Within SOGGA, NbTaYGe2 (space group F222) is found to have a theoretical band gap of 0.00 eV.
The (110) surface of V4MoIr5 (space group P4/mmm) (3.9 Å film) was studied in PBEsol, where its theoretical band gap equals 0.00 eV.
The (100) surface of Ag2GaBS4 (space group I-4) (8.2 Å film) was studied in HSE06, where its theoretical band gap equals 2.68 eV.
Within HISS, the (010) surface of Ti2VSi3 (space group Amm2) (7.5 Å film) is found to have a theoretical band gap of 0.00 eV.